DFT results

## amorphous gallium-zinc oxide (5:1 Ga:Zn), O atom (bonded to 2 Ga and 2 Zn; 3.66 Å from the defect) at an O vacancy (charge +2; the missing O was bonded to 2 Ga and 1 Zn; nearest metals Zn at 2.2 Å, Ga at 2.4 Å, Ga at 2.9 Å, Zn at 3.3 Å and Ga at 3.3 Å)
r²SCAN results
remark: not checked against measurements; a learned potential made the glass; includes a lasting rearrangement of the glass; without the cell's charged background, about 0.2 eV higher per unit of positive charge; with the core hole its sign may differ
initial-state ΔBE(O 1s) vs. the O mean in the defect-free film: 0.41 eV
initial-state O 1s core-level binding energy shift relative to the same atom in the defect-free structure: 0.61 eV

## α-cristobalite SiO2(101) slab with 4.9 single Si–OH groups per square nanometer of surface, reaction O-BH2* + H2O → O-BH(OH)* + H2 (co-reactant's ligand exchange; following O-H* + BH3 → O-BH2* + H2; the grafted B is bonded to one O of the surface), cell area 1.63 nm²
rev-vdW-DF2//r2SCAN+rVV10 results
remark: not checked against measurements
ΔE_ads of the pre-reaction complex (negative when bound): -0.86 eV
E(separated products) − E(separated reactants): -1.36 eV
ΔE_rxn (separated reactants → separated products, best site found): -1.54 eV
reaction energy from isolated reactants to adsorbed products (before desorption): -1.41 eV
ΔE for desorption of the volatile product: 0.05 eV

## bare W(100), recoil ejection of W from the surface, kick 25° from the outward normal at a random open azimuth to the W atom, which has 9 W-W bonds to the surface and is outermost, 0.80 nm² cell at 0 K, one trajectory after a recoil of 13.4 eV
r2SCAN molecular dynamics results
net potential-energy increase ΔE_p after 17.44 fs: 1.25 eV
net potential-energy increase ΔE_p after 32.99 fs: 2.66 eV
net potential-energy increase ΔE_p after 49.53 fs: 3.70 eV
net potential-energy increase ΔE_p after 70 fs: 4.64 eV
net potential-energy increase ΔE_p after 94.9 fs: 5.55 eV
net potential-energy increase ΔE_p after 121.36 fs: 6.40 eV

## wurtzite AlN with Sr on 8.33% of the cation sites and Sn on 8.33% of the cation sites, stress-free, one quasi-random Al40Sr4Sn4N48 cell, uniform polarization reversal through the layered hexagonal structure
r2SCAN+rVV10 results
average displacement of the anions with respect to the cations: 1.210 angstrom
effective anion charge averaged over the switching path: -2.98 e